First-principles data

formula	functional	remark	result
bilayer YCl3	r2SCAN+rVV10	this method failed a lab check: normal stiffness	interfacial normal stiffness 33.4 GPa/nm
bilayer ScHCl	r2SCAN+rVV10	this method failed a lab check: normal stiffness	interfacial normal stiffness 51.3 GPa/nm
bilayer PbBi₂S₄	r2SCAN+rVV10	-	interfacial normal stiffness 36.1 GPa/nm; interlayer sliding stiffness 16.4 GPa/nm; vertical gap between the layers' outermost atomic centres 2.76 Å
bilayer MoTe2	r2SCAN+rVV10	-	interfacial normal stiffness 59.8 GPa/nm; interlayer sliding stiffness 26.0 GPa/nm; vertical gap between the layers' outermost atomic centres 3.51 Å
bilayer CrSiSe₃	r2SCAN+rVV10	-	interfacial normal stiffness 52.4 GPa/nm; interlayer sliding stiffness 12.8 GPa/nm; vertical gap between the layers' outermost atomic centres 3.31 Å
bilayer TaPtTe₅	r2SCAN+rVV10	-	interfacial normal stiffness 51.7 GPa/nm; interlayer sliding stiffness 10.0 GPa/nm; vertical gap between the layers' outermost atomic centres 2.36 Å
bilayer NbOBr₂	r2SCAN+rVV10	this method failed a lab check: normal stiffness	interfacial normal stiffness 40.7 GPa/nm
bilayer CrAsS₄	r2SCAN+rVV10	-	interfacial normal stiffness 51.0 GPa/nm; interlayer sliding stiffness 16.9 GPa/nm; vertical gap between the layers' outermost atomic centres 2.52 Å